Simulation summary

Rh substituting for Pt next to a Se vacancy in free-standing monolayer 1T-PtSe<sub>2</sub> / r2SCAN+rVV10 (remark: depends on the cell's size; not checked against measurements) / E<sub>bind</sub> for neutral defects (isolated defects minus complex) 0.51 eV
Ga_B–H_ad complex in free-standing monolayer h-BN / r2SCAN+rVV10 (remark: depends on the cell's size; not checked against measurements) / E<sub>bind</sub> for neutral defects (isolated defects minus complex) 1.93 eV
C_Te substitution with a neighbouring V_Te on the far side of free-standing 1L 2H-MoTe<sub>2</sub> / r2SCAN+rVV10 (remark: not checked against measurements) / E<sub>bind</sub> for neutral defects (isolated defects minus complex) 1.46 eV
silicon atom replacing tungsten next to a missing sulfur atom in a free-standing 2H-WS<sub>2</sub> monolayer / r2SCAN+rVV10 (remark: not checked against measurements) / E<sub>bind</sub> for neutral defects (isolated defects minus complex) 1.71 eV